Crystal & Space group & Case & experiment & Functional & Remark & Calculated band gap [eV] \\
\hline
VNbO₅ & #2 & - & - & hybrid DFT (HSE06) & - & 3.37 \\
AlGa₄P₄Sb(010) & #8 & film thickness 3.9 Å & - & hybrid DFT (HSE06) & - & 2.47 \\
YNi4ZnSn2 & R-3m & (11-20) surface, 6.3 Å film & - & HISS & - & 0.00 \\
CoNiPt2 & P4/mmm & - & - & DFT (r2SCAN) & - & 0.00 \\
Sn₄Cu(101) & #125 & film thickness 8.6 Å & - & DFT (r2SCAN) & - & 0.00 \\
HfBa₂Se₄ & #11 & - & - & GLLB-SC & - & 3.99 \\
TaNb2Se6H3 & Cm & - & - & GW (G0W0@r2SCAN) & - & 2.29 \\
NbTiSe & #129 & 2D slab, layer count 2 & - & r2SCAN+D3(BJ) & - & 0.00 \\
V₃Ti(001) & #63 & film thickness 10.5 Å & - & vdW-DF-cx & - & 0.00 \\
CdMgI₄ & #10 & 2D slab, 1L & - & HSE06+D3 & - & 3.31 \\
Sc₂Ge₂Te₅(010) & #8 & film thickness 8.8 Å & - & hybrid DFT (HSE06) & - & 1.57 \\
LiKS & - & (100)-oriented film, with a thickness of about 13 Å & - & HISS+SOC & - & 3.76 \\
CdPb₂SeTe₂(110) & #12 & film thickness 4.2 Å & - & TM & - & 1.58 \\
Nb₂TaGe₂(100) & #127 & film thickness 10.2 Å & - & PBEsol+DMFT & - & 0.00 \\
SnFe₃Hf₂(101̄0) & #194 & film thickness 13.1 Å & - & hybrid DFT (HSE06) & - & 0.00 \\
Al₃CuY₃Ge₂(101̄0) & #189 & film thickness 18.1 Å & - & DFT-LDA & - & 0.00 \\
ZnRhSb(110) & #216 & film thickness 8.6 Å & - & hybrid DFT (HSE06) & - & 0.00 \\
ScAsS₄ & #2 & - & - & MS2 & - & 1.71 \\
Tb₂O₃ (terbium(III) oxide) & #164 & (0001) surface plane, film thickness 11.5 Å & bulk Tb2O3 (Ia-3): band gap 3.8 eV & DFT (r2SCAN) & doubtful: the cells may be in different spin or electronic states, so their differences needn't come from the stated change & 0.00 \\
SnAgBa(100) & #129 & film thickness 7.3 Å & - & DFT (r2SCAN) & - & 0.00 \\
GaNiY(010) & #62 & film thickness 8.5 Å & - & rev-vdW-DF2 & - & 0.00 \\
AlPd₈(001) & #139 & film thickness 7.7 Å & - & r2SCAN+D3(BJ)-ATM+SOC & - & 0.00 \\
RhPSe & P213 & (001) surface, 11.6 Å film & - & hybrid DFT (HSE06) & - & 0.69 \\
Pd5Au7 & C2/m & (100) surface, 6.4 Å film & - & DFT (r2SCAN) & - & 0.00 \\